Calculated properties

Within PBEsol+D3(BJ), monoclinic AuAg3Ca2Ge2S4Se4 (No. 3) (remark: doubtful: it includes the strain energy of another functional's geometry) is found to have an energy of mixing from CaAu2GeS2Se2 and CaAg2GeS2Se2 in the C2 structure of 9.436 meV/atom.